Calculated properties

Task: estimate the DFT-HSE06 result for a sheet of Bi3Sb3Se8S (remark: doubtful: it includes the strain energy of another functional's geometry).
Answer: mixing enthalpy ΔH_mix with respect to BiSbS3 and BiSbSe3 in the same 2D structure -0.25 meV atom⁻¹

Q: What does DFT (LDA) give for a 2D slab of Bi2Sb2Se5S (remark: doubtful: it includes the strain energy of another functional's geometry)?
A: The mixing enthalpy ΔH_mix with respect to BiSbS3 and BiSbSe3 in the same 2D structure is -1.766 meV atom⁻¹.